clean, distorted cubic TaN(100) surface, surface Ta atom (bonded to 5 N, and to 2 N of the adsorbate; 0.5 Å below the adsorbate-free surface's top heavy atom) beside intact adsorbed N2, coverage 0.65 per nm² by PBEsol ΔSCF on r2SCAN+rVV10 geometries (remark: its lab check passed, but had no case like this; the thin slab distorts; the surface is metastable, as it has a lower form; the slab is probably too thin, so it may be 0.4 eV off; its calibration, in a metal, may not carry over) => Ta 4f7/2 core-level binding energy relative to E$_F$ (calibrated against one experimental peak) 23.82 eV